DFT results

Calculations on FeTa5(101) (P4/mmm, tetragonal) (d_slab = 9.1 Å) with r2SCAN yield a density of states within about 0.2 eV of the Fermi level of 0.798 states/eV per atom, a spin polarisation near the Fermi level of -7.81 % and a largest spin moment on one atom of 1.874 μB.

Calculations on the (110) surface of AgCu6 (Immm) (4.2 Å film) with r²SCAN+SOC (remark: doubtful) yield a density of states within about 0.2 eV of the Fermi level of 0.341 states/eV per atom.

Calculations on Al3Ag(110) (P4/nmm, tetragonal) (d_slab = 10.2 Å) with r²SCAN+SOC yield a density of states within about 0.2 eV of the Fermi level of 0.429 states/eV per atom.

Calculations on Zr2Hf5N2(010) (C2/m, monoclinic) (d_slab = 4.4 Å) with r2SCAN yield a density of states within about 0.2 eV of the Fermi level of 0.534 states/eV per atom.

Calculations on Zn4Ir2Ca (I4/mmm, tetragonal) with r2SCAN yield a density of states within about 0.2 eV of the Fermi level of 0.487 states/eV per atom.

Calculations on a (110) film of PdSn (about 10 Å thick, with Ge for the outermost Sn) with rev-vdW-DF2 yield a density of states within about 0.2 eV of the Fermi level of 0.370 states/eV per atom.

With r2SCAN, we obtain for a freestanding sheet of MoZrTi2Te8 (P2/m, monoclinic) (thickness 1 layer) (remark: not the ground state) a density of states within about 0.2 eV of the Fermi level of 0.316 states/eV per atom and a largest spin moment on one atom of 1.914 μB.

With MVS, we obtain for PtY2Te(11-20) (R3m, rhombohedral) (d_slab = 8.3 Å) a density of states within about 0.2 eV of the Fermi level of 0.326 states/eV per atom.